Simulation summary

[r2SCAN meta-GGA] cubic indium arsenide (F-43m), Bi incorporated on the As sublattice, charge-neutral: Bi–In interatomic distance (4 closest In neighbours) = 2.84 angstrom